DFT results

DFT (PBEsol) predicts that a sheet of BiSbI5Br (remark: doubtful: the cell and its end members may not have kept one structure) has an energy of mixing from BiSbI6 and BiSbBr6 as such sheets of 1.390 meV/atom.